DFT results

- gaseous Cu(hfac)2⁻, singlet, anion of: bis(hexafluoroacetylacetonato)copper: ωB97X-D3(BJ) Hirshfeld charge q(Cu) 0.38 e, Hirshfeld charge on each hexafluoroacetylacetonato ligand -0.69 e